DFT results

monoclinic C14H8Br2 (space group No. 15) / HSE / calculated smallest valence-to-conduction band separation at the same k-point 3.61 eV / calculated fundamental gap including spin–orbit effects 3.56 eV
tetragonal Y5Zn (space group No. 123) / r²SCAN / plasma energy 2.59 eV / vF,rms 3.03 ×10⁵ m/s / product of resistivity and mean free path 23.1 ×10⁻¹⁶ Ω m² / minimum unscreened plasma frequency 0.81 eV / ωp,max 3.12 eV / resistivity × MFP along the best axis 16.0 ×10⁻¹⁶ Ω m²